1. reaction Rh(cyclo[CH2CHCHCHCHCH])(EtCp)* → Rh(EtCp)* + cyclo[CH2CHCHCHCHCH]* on Rh(211): optB88-vdW//rev-vdW-DF2 (remark: the same calculation in rev-vdW-DF2 missed its lab check; a bond is so stretched that an adsorbate may be little more than its pieces) activation barrier from the adsorbed reactant 0.25 eV
2. oxygen atom transfer between RhCl(CO)2 and N2O to give RhOCl(CO)2 and N2 in the gas phase: PW6B95-D3(BJ)//ωB97X-D3(BJ) (remark: the same calculation in ωB97M-V missed its lab check on transition metals' reaction enthalpies) reaction enthalpy at 298 K -41.1 kJ/mol
3. reaction OF(g) → O(g) + F(g): PBE0-D3(BJ)//ωB97X-D3(BJ) (remark: not checked against measurements) bond dissociation energy at 0 K 2.27 eV
4. low-density amorphous InGaZnO4 (4.75 g/cm³), In atom (bonded to 5 O at 2.07 to 2.19 Å), no defects, quench #3: r²SCAN (remark: such values missed their lab check, which had only other elements; a learned potential made the glass) quadrupole coupling C_Q of ¹¹⁵In 229 MHz, field-gradient asymmetry η 0.89
5. stack of SiO2 on Si0.75Ge0.25(110) strained to Si, the stack's interface 1: HSE06 (remark: one small model of the interface; this method missed its lab check) valence band offset (VBM of Si0.75Ge0.25 less that of amorphous SiO2) 3.81 eV, conduction band offset (CBM of amorphous SiO2 less that of Si0.75Ge0.25) 2.77 eV
6. bare W(110), reaction BuCN → C5H8N* + H* (by C-H scission; BuCN = pentanenitrile), 1.13 nm² cell, gas at 10 Pa: transition-state theory on rev-vdW-DF2//r²SCAN+rVV10 (remark: this method missed its lab check on sticking probabilities) Arrhenius activation energy of the reaction from the adsorbed state (250 °C) 0.62 eV, log10 of the rate constant of the reaction from the adsorbed state in s⁻¹ (250 °C) 6.4, log10 of the reverse rate constant in s⁻¹ (250 °C) 4.0, log10 of the reaction probability per collision (250 °C) 0.0
7. wurtzite AlN (space group P6_3mc), palladium at the aluminum position, neutral defect with 3 unpaired electrons, concentration 1 × 10²⁰ cm⁻³: HSE06 (partly with r²SCAN force constants) + T-matrix and Boltzmann transport (remark: the same calculation in r2SCAN missed its lab check; leaves out scattering by the defect's spin or reorientation) mean phonon-defect scattering rate from the force-constant change alone (2 THz) 0.25 ns⁻¹, mean phonon-defect scattering rate from the force-constant change alone (3 THz) 1.5 ns⁻¹, mean phonon-defect scattering rate from the force-constant change alone (4 THz) 6.9 ns⁻¹, mean phonon-defect scattering rate from the force-constant change alone (6 THz) 160 ns⁻¹, mean phonon-defect scattering rate from the force-constant change alone (8 THz) 84 ns⁻¹, mean phonon-defect scattering rate from the force-constant change alone (12 THz) 66 ns⁻¹
8. diamond cubic Si (space group Fd-3m), complex of a substitutional indium impurity and a substitutional indium impurity, charge 0, atom: Si with 3 Si at 2.33 to 2.36 Å and 1 In at 2.49 Å, 2.5 Å from the defect: HSE06 ΔSCF on r²SCAN geometries (remark: such values missed their lab check; one k-point can split like atoms by about 0.3 eV; the frozen core may make Si's shifts 10 to 20% too large) core-level Si 2p binding-energy shift (relative to the perfect crystal) -0.36 eV
9. bare α-Al2O3 (0001) substrate, surface Al atom (bonded to 3 O, and to O of the adsorbate; 0.5 Å above the adsorbate-free surface's top heavy atom) beside reacted acetylacetone (enol) (split into C5H7O2 (on Al) and H (on O)), surface concentration Γ = 0.73 nm⁻²: r²SCAN+rVV10 (remark: other products may be lower) shortest bond length Al-O 1.71 Å, longest bond length Al-O 1.83 Å, bond length Al-O (to the adsorbate) 1.81 Å
10. gas-phase reaction Si(CH3)2(N(CH3)2)2 + SiH3NHSiH3 → Si(CH3)2(N(CH3)2)(N(SiH3)2) + HN(CH3)2, second reactant: a molecular model of an imide bridge; surface modeled: silicon nitride: ωB97M-V//ωB97X-D3(BJ) Eckart tunneling factor at the highest transition state (100 °C) 1, Eckart tunneling factor at the highest transition state (200 °C) 1, Eckart tunneling factor at the highest transition state (300 °C) 1, Eckart tunneling factor at the highest transition state (400 °C) 1
11. carbon-bridged OSG (SiCOH) with bridging CH2:O = 1:3 (model Si32C16O48H32), reaction Si-O + HBr → Si-Br + H-O of one molecule with one Si-O bond, state: reactant complex, site: one bond picked for low E_TS, r = 1.64 Å, attacked Si coordination: 3 O + 1 C, leaving O coordination: 2 Si at 135° to the bond: r²SCAN+rVV10 (remark: the glass is a bond-switching model) distance from the attacked Si to the leaving O 1.63 Å, distance from the attacked Si to the molecule's Br 4.09 Å, distance from the molecule's Br to the transferred H 1.44 Å, distance from the leaving O to the transferred H 3.32 Å
12. gas-phase electron-impact dissociative ionization Os(OH)2 + e⁻ → OH⁺ + Os(OH) + 2e⁻: CCSD(T)//ωB97X-D3(BJ) (remark: not checked against measurements; a ground state's spin is unsure) thermochemical threshold energy at 0 K 17.22 eV